First-principles data

K2Zr(BO3)2 (space group R-3m, rhombohedral) by r2SCAN meta-GGA -> elastic constant C11 249 GPa, elastic constant C12 70.3 GPa, elastic constant C13 34.3 GPa, elastic constant C33 70.6 GPa, elastic constant C44 15.8 GPa, elastic constant C14 -3.8 GPa
triclinic lithium vanadyl phosphate by r2SCAN+U -> elastic constant C45 0.7 GPa, elastic constant C46 7.7 GPa, elastic constant C56 -4.3 GPa